Computed values

| Crystal | Symmetry | Case | Method | Remark | Result |
|---|---|---|---|---|---|
| (21-31) twin in hcp Ru with Co atoms at the boundary | - | 1.07 solute atoms/nm² | r2SCAN meta-GGA | this method missed its lab check | segregation energy at the most stable site, relative to the most stable site in bulk Ru (negative = bound) -0.51 eV |
| Mo at the Al site near the interface of a-Al2O3 on ML MoS2 | - | interface 1, depth 2.0 Å into a-Al2O3, 4 oxygen neighbors | r²SCAN+rVV10 | one site in one model; shallow levels aren't counted; includes a wider rearrangement of the stack; the defect moves or rebonds away from this site | energetically favoured charge state with the Fermi level at the valence-band maximum of single-layer MoS2 3 e; ground-state defect charge q with εF at the monolayer MoS2 conduction-band minimum 1 e |
| hexagonal VSi2 (vanadium silicide) | P6_222 | P bound to the Si vacancy, P adjacent to 5 V and 9 Si | r2SCAN meta-GGA | rough, from a coarse k-mesh | relaxation volume -1.1 Å^3 |
| hexagonal Ta5N6 (tantalum nitride) | P6_3/mcm | interstitial Sc atom | PBEsol on r²SCAN geometries | not checked against measurements | Sc defect formation energy (reference: elemental bulk Sc) -1.62 eV |
| Si(100)-(2×1), with one H on each dimer atom | - | etch step (*Si)2SiI2 + I(g) → (*Si)SiI3 + *Si• (I• breaking the Si-Si back bond; once the site has reacted with 1 HI), 1.18 nm² cell | r²SCAN+rVV10 | this method missed its lab check on barriers; a barrierless path may exist; a structure isn't fully relaxed; its electronic state is in doubt; semilocal DFT tends to lower or remove radicals' barriers; without the halogen atom's spin-orbit coupling | ETS relative to the separated reactants -0.36 eV |
| hexagonal HfB2 (hafnium boride) | P6/mmm | Co substitutional on Hf | r2SCAN meta-GGA | - | Bader charge on Co 0.70 e; local magnetic moment on Co 2.12 μ_B; relaxation volume -3.4 Å^3; minimum Co-B distance 2.48 Å; minimum Co-Hf distance 3.11 Å |
| crystalline CaO | Fm-3m | etch reaction CaO(s) + 2 HCl(g) + 2 NH3(g) → CaCl2(NH3)2(g) + H2O(g) | RPBE//r²SCAN+rVV10 | only r2SCAN+rVV10 has a lab check's verdict | net reaction energy per atom removed -1.58 eV |
| In-Ga-Zn oxide (amorphous, 1:4:1 metal atomic ratio) | - | O atom (neighbours Ga at 1.82 Å (which has 4 O), Ga at 1.98 Å (5 O), In at 2.22 Å (5 O)), undefected host, quenched structure no. 7, broadening width 1 eV, energies corrected to reproduce the experimental peak in ZnO | LAK with a full core hole on r²SCAN geometries | such values missed their lab check; a learned potential made the glass | onset energy of the oxygen K-edge NEXAFS spectrum at the 0.25 Mb level 531.95 eV; centre of gravity of the oxygen K-edge X-ray absorption spectrum over 528–548 eV 538.63 eV; O K-edge XAS peak position (1st of 3 peaks) 533.6 eV; hν at the 2nd of 3 O K-edge absorption maxima 538.5 eV; O K-edge XANES peak position (peak 3 of 3) 545.0 eV |
| zero-bias MIM junction of FE Hf0.5Zr0.5O2(001) (Pca2_1) with W(111) on both sides | - | film: 8 cation layers, ordered alloy, single domain, electrodes: BCC W strained to film, interfaces: abrupt, polarization reference: cubic fluorite | LDA on r²SCAN+rVV10 geometries | not checked against measurements; the electrode is strained by up to 6.7% | E⊥ in the film (normal to the film plane, negative if opposing P) 5.0 MV/cm |
| SiHF2-SiH3 + ClO⁻ reaction in water (Si–Si bond oxidation, silicon cluster model) | - | stepwise oxidation mechanism, 3 additional explicit waters, etchant concentration 1 mol/L | ωB97M-V/SMD//B3LYP-D4 | this method missed its lab check | ΔG of the reactant complex vs. separated reactants (25 °C) 24.4 kJ mol⁻¹; Gibbs free energy at 25 °C of adduct intermediate Int1 referenced to the infinitely separated reactants 17.2 kJ mol⁻¹; relative Gibbs energy of the adduct INT2 (25 °C, separated reactants as zero) -19.4 kJ mol⁻¹; Gibbs energy of the third transition state relative to the separated reactants (Si-O forms, Si-Si breaks and O-Cl breaks, 25 °C) 6.6 kJ/mol; relative Gibbs energy of the post-reaction complex (25 °C, separated reactants as zero) -507.8 kJ mol⁻¹ |
| single Ti atom adsorbed at the B step edge (triangular microfacet) of Ir(111) | - | - | RPBE | - | energy at the lower step edge relative to the terrace -0.543 eV |
| the reaction MoO2(acac)2* → MoO(acac)2* + O* on Mo(111) | - | acac: acetylacetonate | harmonic transition-state theory on optB88-vdW//rev-vdW-DF2 | the same calculation in rev-vdW-DF2 missed its lab check on barriers; only an estimate, as no saddle converged | log10(kf/s⁻¹) at 200 °C 7.4; log10(kf/s⁻¹) at 300 °C 8.4; log10(kf/s⁻¹) at 400 °C 9.1; log10 of the backward rate constant in site⁻¹ s⁻¹ at 300 °C and unit coverages 1.8; log10 of the reactive sticking coefficient at 300 °C 0.0 |